{"formula": "Zr2Rh5Si", "sg": "Pbam", "xc": "r2SCAN", "enthalpy of formation [eV/atom]": -1.0}
{"formula": "C6H6BBrO2", "sg": "P-1, triclinic", "xc": "r2SCAN+rVV10", "enthalpy of formation [eV/atom]": -0.4}
{"formula": "LaBi2O6", "sg": "P-31m, trigonal", "xc": "r2SCAN", "enthalpy of formation [eV/atom]": -1.7}
{"formula": "Rb3SmCl6", "sg": "P21/c, monoclinic", "xc": "r2SCAN+rVV10", "enthalpy of formation [eV/atom]": -2.5}
{"formula": "Ti5VRu4", "sg": "P4/mmm, tetragonal", "xc": "r2SCAN", "enthalpy of formation [eV/atom]": -0.7}
{"formula": "Sr3Zn2Ga", "sg": "P4/mmm, tetragonal", "xc": "r2SCAN", "enthalpy of formation [eV/atom]": -0.2}
{"formula": "Tl2LaPrS4", "sg": "P2/m, monoclinic", "xc": "r2SCAN+rVV10", "enthalpy of formation [eV/atom]": -1.7}
{"formula": "Fe4Pd5Au", "sg": "P4/mmm", "xc": "r2SCAN", "enthalpy of formation [eV/atom]": -0.1}
{"formula": "La2NiTe", "sg": "R-3m, rhombohedral", "xc": "r2SCAN+rVV10", "enthalpy of formation [eV/atom]": -0.9}
{"formula": "La3NdO4Se3", "sg": "Amm2, orthorhombic", "xc": "r2SCAN", "enthalpy of formation [eV/atom]": -3.1}
{"formula": "La2Ni16Zn", "sg": "R3m, rhombohedral", "xc": "r2SCAN", "enthalpy of formation [eV/atom]": -0.2}
{"formula": "Cd(N2H5)2(SO4)2", "sg": "P-1, triclinic", "xc": "r2SCAN+rVV10", "enthalpy of formation [eV/atom]": -0.9}
{"formula": "cubic perovskite RbZnF3", "sg": "Pm-3m, cubic", "xc": "r2SCAN", "enthalpy of formation [eV/atom]": -2.8}
{"formula": "Ag7Zn2", "sg": "P-62m, hexagonal", "xc": "r2SCAN", "enthalpy of formation [eV/atom]": 0.0}
{"formula": "Sr5Zn4", "sg": "C2/m", "xc": "r2SCAN", "enthalpy of formation [eV/atom]": -0.1}
{"formula": "CsNpF8", "sg": "P4/nmm", "xc": "r2SCAN", "enthalpy of formation [eV/atom]": -3.0}